With HSE12s, we obtain for L10 VPt a density of states N(E) averaged over approximately E_F ± 0.2 eV of 0.437 states/eV per atom and a mean Fermi velocity ⟨v_F⟩ of 6.853 10⁵ m/s.
Calculations on Ga3NAs2 [P3m1] with mBEEF yield a density of states N(E) averaged over approximately E_F ± 0.2 eV of 0.080 states/eV per atom.